Computed values

Calculations on Pb3Cd2S5 (R3m) with EV93 yield an average electron effective mass of 0.31 m_e.

Calculations on CdSe2Sn (P3m1, No. 156) (fixed PbCdSe2 cell) with r²SCAN (remark: doubtful) yield an average electron effective mass of 0.25 m_e.